Computed values

r²SCAN run on Nd3MgIn2(10-10) slab (space group No. 164) finished: workfunction = 3.25 eV
r²SCAN run on A15 Zr3Sn(111) slab finished: workfunction = 3.58 eV
r²SCAN run on Zr6PtSn(201) slab (space group No. 200) finished: workfunction = 3.71 eV
r²SCAN run on Zr2Cu2In(100) slab (space group No. 136) finished: workfunction = 3.65 eV
r²SCAN run on Nb6OsPd(221) slab (space group No. 200) finished: workfunction = 3.82 eV
r²SCAN run on V4Ga2N (space group I41/amd), (100) surface finished: workfunction = 4.27 eV
r²SCAN run on Nb6OsAl (space group Pm-3), (210) surface finished: workfunction = 4.08 eV
r²SCAN run on Pd8Ga2Te(010) slab (space group No. 74) finished: workfunction = 4.94 eV
r²SCAN run on V5AlC2(130) slab (space group No. 63) finished: workfunction = 4.55 eV
r2SCAN+rVV10 run on Ti5N2(510) slab (space group No. 15) finished: workfunction = 4.21 eV
r2SCAN+rVV10 run on Nb3Mo7 (space group C2/m), (110) surface finished: workfunction = 4.17 eV
r²SCAN run on tricobalt boride(110) slab (space group No. 62) finished: workfunction = 4.96 eV
r²SCAN run on TmAu4 (space group I4/m), (121) surface finished: workfunction = 4.44 eV
r2SCAN+rVV10 run on Sc3SeS2(010) slab (space group No. 71) finished: workfunction = 2.90 eV
r2SCAN+D4 run on TiBiH(001) slab (space group No. 129) finished: workfunction = 4.15 eV
r²SCAN run on Hf2Pd2In (space group P4/mbm), (310) surface finished: workfunction = 4.21 eV
r²SCAN run on CaRhSn2(010) slab (space group No. 63) finished: workfunction = 2.99 eV
r²SCAN run on Ta2Nb (space group P-3m1), (21-30) surface finished: workfunction = 4.35 eV
r2SCAN+rVV10 run on Y3MgO(111) slab (space group No. 221) finished: workfunction = 3.83 eV
r²SCAN run on ZrRu3C(110) slab (space group No. 221) finished: workfunction = 4.32 eV
r²SCAN run on Zr4CuO2(010) slab (space group No. 63) finished: workfunction = 3.30 eV
r²SCAN run on La3Al(111) slab (space group No. 221) finished: workfunction = 3.02 eV
r2SCAN+rVV10 run on LaAl2Ge2 (space group P-3m1), (10-13) surface finished: workfunction = 4.08 eV
PBEsol run on V5GeSi2 (space group I4/mcm), (112) surface finished: workfunction = 3.97 eV
r²SCAN run on MoRh2(010) slab (space group No. 62) finished: workfunction = 4.86 eV
r²SCAN run on ZrTi2Ge (space group P42/n), (111) surface finished: workfunction = 3.60 eV
r²SCAN run on PdGa6(100) slab (space group No. 63) finished: workfunction = 4.37 eV
r²SCAN run on Ir2Si(001) slab (space group No. 62) finished: workfunction = 5.05 eV
PBEsol run on Hf3Si2(111) slab (space group No. 127) finished: workfunction = 4.23 eV
r²SCAN run on Sr5Sn2Bi(102) slab (space group No. 140) finished: workfunction = 2.92 eV
r²SCAN run on Ta4Ga2C(011) slab (space group No. 55) finished: workfunction = 3.78 eV
r²SCAN run on Fe3Co2(103) slab (space group No. 139) finished: workfunction = 4.37 eV